Simulation summary

| Formula | Symmetry | Theory | Calculated electronic band gap [eV] |
|---|---|---|---|
| InY3Al2N6 | Cm, No. 8 | HSE06@PBE | 2.46 |